- 1L-WSe2/1L-PbI2: r2SCAN+rVV10 with HSE06 band edges (remark: this method failed a lab check: barrier for holes) hole barrier from the lower sheet into the upper -1.557 eV
- TiNBr on GaTe: r2SCAN+rVV10 (remark: unreliable, as it has next to no gap) binding energy 10.98 meV/Å², spacing 3.71 Å, interface dipole 0.201 eV